| Formula | Symmetry | System | Functional | Remark | Oxygen-17 hyperfine interaction tensor eigenvalue closest to zero [MHz] | ¹⁷O A-tensor eigenvalue of intermediate magnitude [MHz] | ¹⁷O A-tensor eigenvalue of largest magnitude [MHz] | Core-polarization contribution to the ¹⁷O isotropic hyperfine coupling constant [MHz] |
|---|---|---|---|---|---|---|---|---|
| α-quartz SiO2 | P3221 | As on Si's site next to P on Si's site, charge -1, spin 1/2, about C1 symmetry, nucleus: O with 2 Si at 1.61 to 1.64 Å, 3.19 Å from the atom with the most spin | DFT-HSE06 | this charge is never the stable one | -6.00 | -6.06 | -16.6 | 2.54 |